The (110) surface of AuSnBi [F-43m] (12.1 Å film) was studied in vdW-DF-C09, where its surface energy equals 0.7 J/m².